DFT results

transition-state theory on HSE06-D3(BJ)//r2SCAN+rVV10 with a ωB97M-V cluster correction run on β-Si3N4(0001) with 6.0 F and 6.0 NH per nm², etch step (*N)SiF3 + HF(g) + HF(g) → *NH + HF(g) + SiF4(g) (HF breaking the last Si-N back bond, with a second HF as the proton's relay; once the site has reacted with 2 HF), 1.50 nm² cell (remark: r2SCAN+rVV10 missed its lab check on barriers) finished: base-10 logarithm of the first-order rate constant in s⁻¹ for reaction of the adsorbed reactant at 25 °C = -11.4, base-10 logarithm of the first-order rate constant in s⁻¹ for reaction of the adsorbed reactant at 250 °C = -2.0, base-10 logarithm of the first-order rate constant in s⁻¹ for reaction of the adsorbed reactant at 600 °C = 3.0
BEEF-vdW on rescaled rev-vdW-DF2 geometries run on Hf_Ta defect at a depth of 3.7 Å in N-terminated ε-TaN(10-11) (remark: the same calculation in rev-vdW-DF2 missed its lab check on pure metals) finished: Hf-for-Ta substitution energy vs. solid hafnium and tantalum = -1.26 eV